{"formula": "hydroxylated monoclinic ZrO₂ (-111) facet with 4.5 μ-OH groups per nm²", "case": "surface Zr atom (bonded to 6 O, and to O of the adsorbate; 1.3 Å below the adsorbate-free surface's top heavy atom) beside the adsorbed product of the step O-HfCl3* + H2O → O-HfCl2(OH)* + HCl (earlier: HfCl4 binds at O-H and loses Cl as HCl), at a coverage of 0.75/nm²", "xc": "r²SCAN on r²SCAN+rVV10 geometries", "remark": "the product may have lower forms", "Zr Bader charge (ground state) [e]": 2.66, "QTAIM charge of Zr in the presence of the core hole, including the hole's charge [e]": 2.71}